With ωB97M-V/SMD//B3LYP-D4 with no outer waters, we obtain for [Sc(C3H2O4)(H2O)4]+ (solvent: water) (octahedral, singlet, ligand bound by 2 carboxyl O; ligand, in any protonation state: malonate) a lowest Wiberg bond order from Sc to the ligand's carboxyl O of 0.55, a highest Wiberg bond order from Sc to the ligand's carboxyl O of 0.57, a lowest Wiberg bond order from Sc to water of 0.33 and a highest Wiberg bond order from Sc to water of 0.36.